Computed values

formula & symmetry & case & theory & remark & result & experiment \\
\hline
tetragonal Sc$_2$Ni$_2$In & P4/mbm, No. 127 & (100)-oriented surface, slab thickness = 3.5 Å & PBEsol & - & vacuum work function 3.21 eV & - \\
orthorhombic Na$_3$PN$_2$O$_6$ & Imm2, No. 44 & (010)-oriented surface, slab thickness = 5.2 Å & r²SCAN & - & mean distance to the closest neighbouring atom 1.595 angstrom; film thickness measured between the outermost atomic centers 3.500 angstrom; closest atom–atom distance 1.266 angstrom & - \\
monoclinic CsInTe$_3$ & P2$_1$/c, No. 14 & (010)-oriented surface, slab thickness = 13.3 Å & PBE & - & calculated E$_g$ 1.22 eV & - \\
cubic Na$_2$CdPb & F$\bar{4}$3m, No. 216 & (110)-oriented surface, slab thickness = 5.3 Å & r²SCAN & - & electronic density of states near the Fermi level (within about 0.2 eV) 0.161 states/eV per atom & - \\
tetragonal CaCuF$_4$ & I4/mcm, No. 140 & neutral calcium on the copper site (Ca$_{Cu}$), 24-atom cell, chemical potentials of the pure elements & r²SCAN & doubtful: it includes the strain energy of another functional's geometry & formation enthalpy -6.45 eV & - \\
rhombohedral Si$_3$GeO$_8$ & R$\bar{3}$, No. 148 & silicon-site antimony (Sb$_{Si}$), 1 of 6 replaced & AM05 & doubtful: it includes the strain energy of another functional's geometry & substitutional energy 6.13 eV & - \\
stishovite (SiO$_2$) & - & (100)-oriented surface, slab thickness = 10.6 Å & PBEsol & - & surface energy per unit area 1.58 J m⁻² & SiO2 (amorphous): mean surface energy = 0.259 J/m² (296 K, surface in air, HF solution calorimetry) \\
inverse perovskite Ba$_3$PbO & - & - & r²SCAN & - & formation energy from the elements -1.56 eV per atom & - \\